First-principles data

| Formula | Case | Method | Remark | ΔEb(C 1s) vs. C bound to 3 H and one Si in gaseous (CH3)2Si[N(CH3)2]2 [eV] | Initial-state component of the C 1s chemical shift with respect to C with one Si and 3 H neighbours in bis(dimethylamino)dimethylsilane vapour [eV] | Final-state screening contribution to the C 1s core-level shift vs C bound to 3 H and one Si in gaseous bis(dimethylamino)dimethylsilane [eV] |
|---|---|---|---|---|---|---|
| silanol-terminated SiO2 (α-cristobalite, (101) face) with 4.9 single ≡Si–OH sites per nm² | C atom (in C4H12NOSi; bonded to 3 H and O) of the adsorbed product of the step O-SiMe2(NMe2)* + N2O → O-SiMe(NMe2)(OMe)* + N2 (earlier: SiMe2(NMe2)2 binds at O-H and loses NMe2 as HNMe2), θ = 0.61 nm⁻² | r²SCAN ΔSCF on r²SCAN+rVV10 geometries | not checked against measurements; the product may have lower forms | 2.79 | 2.99 | -0.20 |